- ordered Si0.5Sn0.5 (space group I-4m2, No. 119): revTPSS calculated band gap 0.00 eV
- CoPt4Ni3 (space group I4/mmm, No. 139), at 3 GPa: GGA-PBEsol magnetic moment 0.67 μB per atom
- Li2PbMnCl6 (space group P-1), spins parallel: GGA-PBEsol largest spin moment on one atom 4.279 μB
- IrPtRh4Ni2Al8 (space group Imm2, No. 44): vdW-DF-cx density of states within about 0.4 eV of the Fermi level 0.459 states/eV per atom